Calculations on a neutral Ga-on-Sn antisite in Ba5Ga2Al3Sn in P-6m2 (44-atom cell) with PBEsol (remark: doubtful) yield a DOS near EF (about ±0.4 eV) of 0.503 states/eV per atom.
Calculations on Fe substituting for Cu in Ba3Au4Cu2 in C2/m (1 in 6) with HSE12s (remark: doubtful: the cell isn't fully relaxed) yield a DOS near EF (about ±0.4 eV) of 0.389 states/eV per atom, a DOS spin polarization near EF of -2.30 %, a net magnetic moment of the simulation cell (spin only) of 3.861 μB and a maximum local spin moment of 3.766 μB.
With r²SCAN+D3(BJ), we obtain for Sb substituting for Te (site 2 of 4) in TaWS2Te2 in P3m1 (1 in 12) (remark: doubtful: the average over energy may be far from the value at the Fermi level itself, and can even change the other way) a DOS near EF (about ±0.4 eV) of 0.478 states/eV per atom.
With HISS, we obtain for hexagonal OZr a DOS near EF (about ±0.4 eV) of 0.018 states/eV per atom.
Calculations on rhombohedral PdSr2Zn in R3m, #160 with r2SCAN yield a DOS near EF (about ±0.4 eV) of 0.617 states/eV per atom.
With MS0, we obtain for trigonal BLaPdPt3 in P-31m, #162 a DOS near EF (about ±0.4 eV) of 0.342 states/eV per atom.
With HSE06, we obtain for orthorhombic Al6NiRh5 in Immm, #71 a DOS near EF (about ±0.4 eV) of 0.292 states/eV per atom.
Calculations on NbFe8Al3 in P3m1 with TM yield a DOS near EF (about ±0.4 eV) of 0.816 states/eV per atom, a DOS spin polarization near EF of 1.40 % and a maximum local spin moment of 1.956 μB.